First-principles data

crystal  symmetry  theory  remark  energy of formation [eV/atom]
tetragonal ordered W0.5Mo0.5Pt  P4/mmm  DFT-PBEsol  -  -0.25
tetragonal VZrTa2Ge2  I4mm  DFT-HSE06  -  -0.44
hexagonal YTeH  P-6m2  DFT-r2SCAN  -  -1.35
hexagonal LiGeSb  P63mc  r²SCAN+SOC  -  -0.21
trigonal Ta3W2Ru  P3m1  PET-MAD-S 1.6 (machine-learned potential)  -  -0.10
trigonal Nb4V2Mo3  P-3m1  DFT-HSE06  doubtful: it includes the strain energy of another functional's geometry  -0.06
orthorhombic Na4CuI5  Immm  DFT-PBEsol  -  -1.11
tetragonal ordered Ga2GeTe0.5Se0.5  I-4  DFT (LDA)  -  -0.22
monoclinic Ac4N2TeSeI2  Cm  DFT-PBEsol  -  -1.64
tetragonal Cu2CaGeTe4  I-42m  DFT-HSE06  -  -0.53
orthorhombic TaV3Mo4  Pmmm  DFT-PBEsol  -  -0.12
tetragonal Ga6P3As2Sb  P-4m2  PBEsol+D3  doubtful: it includes the strain energy of another functional's geometry  -0.29